DFT results

Sr2SO [P4/mmm] by DFT-r2SCAN (remark: doubtful: it includes the strain energy of another functional's geometry) → ΔE_mix vs. Fm-3m SrO and Fm-3m SrS 257.1 meV per atom